Calculated properties

Q: What does RPBE on r2SCAN geometries give for V on Cu's site in amorphous Cu50Zr50 (mean over sites) (remark: not checked against measurements; a learned potential made the glass)?
A: The E_sub (vs. bulk V and bulk Cu) is 0.84 eV.